DFT results

hexagonal PdCu2Sn2 (space group P-6m2) | HSE06 | density of states within about 0.2 eV of the Fermi level 0.216 states/eV per atom
La3In2Ga (space group P-3m1) | optPBE-vdW | density of states within about 0.2 eV of the Fermi level 0.620 states/eV per atom